Within DFT-r2SCAN, diffusion of interstitial sulfur in β-Ga2O3 [C2/m, no. 12] (neutral) is found to have a migration energy (Em) parallel to [0 1 0] of 0.44 eV, a two-dimensional migration barrier ΔEm in the (2 0 -1) plane (upper limit) of 2.15 eV and an activation barrier for 3D migration (upper bound) of 2.34 eV.

Within DFT-HSE06, diffusion of interstitial cobalt in wurtzite AlN [P6_3mc, no. 186] (+1 charge state, unpaired electrons: 2) is found to have a barrier to migration along the (0 0 1) plane of 1.59 eV.